r2SCAN+rVV10 predicts that SnLuKO₄ (Pmc2₁) has a magnetic moment of 0.00 μB/atom.
DFT (r2SCAN) predicts that GaZnLa (P6₃mc) has a magnetic moment of 0.00 μB/atom.
r2SCAN+rVV10 predicts that AgAcTe₂ (P4̄2₁m) has a magnetic moment of 0.00 μB/atom.
r2SCAN+D4 predicts that 1T-hafnium ditelluride has a magnetic moment of 0.00 μB/atom.
r2SCAN+rVV10 predicts that Re₄AgLi₃O₈F₁₆ (Pmm2) has a magnetic moment of 0.00 μB/atom.
r2SCAN+rVV10 gives RuRa₂H₆ (Fm3̄m) a magnetic moment of 0.00 μB/atom.
DFT (r2SCAN) predicts that Al₃AuOs₂ (P4/mmm) has a magnetic moment of 0.00 μB/atom.
DFT (PBE) predicts that ThPt (Cmcm) has a magnetic moment of 0.00 μB/atom.
DFT (r2SCAN) gives MoSi2-type CuHf₂ (I4/mmm) a magnetic moment of 0.00 μB/atom.
r2SCAN+rVV10 gives MgH₂F₄ (Pnnm) a magnetic moment of 0.00 μB/atom.
DFT (r2SCAN) gives AlNaGeO₄ (Pc) a magnetic moment of 0.00 μB/atom.
DFT (PBE) gives nickel monoboride (Cmcm) a magnetic moment of 0.00 μB/atom.